gas-phase reaction MoH2Cp2 + Si(NH2)4 → MoH(NHSi(NH2)3)Cp2 + H2, second reactant: a molecular model of an amino group; surface modeled: silicon nitride by ωB97X-D3(BJ) => reacting Mo-H bond length in reactant 1 1.67 Å, Mayer bond order of the reacting Mo-H bond in the first reactant 0.84, first reactant's Hirshfeld charge on molybdenum 0.35 e, r(H-N) for the reacting bond of reactant 2 1.01 Å, H-N Mayer BO (reacting bond, reactant 2) 0.95
bimolecular gas-phase exchange MoH3Cl2 + AlH3 → MoH4Cl + AlH2Cl by ωB97X-D3(BJ) => Mo-H distance (new bond, first product) 1.64 Å, Mayer bond order of the new Mo-H bond in the first product 0.92, first product's Hirshfeld charge on molybdenum 0.52 e, Al-Cl distance (new bond, second product) 2.10 Å, Mayer bond index for the Al-Cl bond formed in the second product 1.18, Hirshfeld partial charge q(Al) in the second product 0.52 e